beta-silicon nitride [P63/m], B interstitial
functional: DFT-r2SCAN
remark: the guest may have taken a host atom's site
shortest B–N separation, defect charge -3: 1.69 Å